With r²SCAN, we obtain for AsLi2PS6 (space group Cm) an electron band mass of 2.39 m_0.